Simulation summary

When BaMnGeS4 [Fdd2] is calculated with HSE06, the calculated least direct gap is 3.19 eV.
We ran r²SCAN on Sr5Ga6O14 [P21/c] and found that its bulk modulus is 97 GPa.
When CaLa2CoO6 [R-3] is calculated with r2SCAN+rVV10, the volume is 13 Å³ per atom.
When Ag2InAlSe4 [I-4] is calculated with HSE06, the calculated least direct gap is 1.58 eV and the calculated band gap with spin-orbit coupling is 1.52 eV.
When SiP2O7 [P21/c] is calculated with r2SCAN+rVV10, the density is 3.59 g/cm³, the energy above competing phases is 48 meV/atom and the cohesive energy is 5.69 eV/atom. When it is measured, the density is 3.046 g/cm³ (AIII, monoclinic, single crystal, X-ray density, X-ray diffraction).
When wolframite-type NiMoO4 [P2/c] is calculated with r2SCAN+U, the volume is 11 Å³ per atom.
When the (001) surface of LiCaAs [Pnma] is calculated with r²SCAN, the surface energy is 0.9 J/m².
When Tm2O3 [Ia-3] is calculated with G₀W₀@r2SCAN (remark: 4f levels left out), the least direct gap by G0W0 from r2SCAN is 6.32 eV and the excess of the least direct gap over the band gap by G0W0 from r2SCAN is 0.02 eV. In the lab, it shows a band gap of 5.4 eV.
When SiSe2 [P21/c] is calculated with diffusion Monte Carlo on cohesion (with LDA's fixed nodes, against r2SCAN+rVV10), the correction by diffusion Monte Carlo to the cohesive energy is -0.14 eV per atom.
We ran r²SCAN on AgI [F-43m] and found that its net magnetic moment is 0.0 μB per atom.
We ran HSE06 on Fe13Ti7O30 [P1] and found that its calculated least direct gap is 1.08 eV.
We ran derived from DFT (r2SCAN) on chalcopyrite ZnGeN2 and found that its band gap of the r2SCAN run from which G0W0 starts is 2.00 eV.